{"formula": "MoSSe monolayer (S side down) in contact with Ru(11-20)", "xc": "r2SCAN+rVV10 with HSE06 band edges", "remark": "this method failed a lab check: a barrier's change between two contacts, against spectra", "electron barrier [eV]": 0.87, "hole barrier [eV]": 1.077}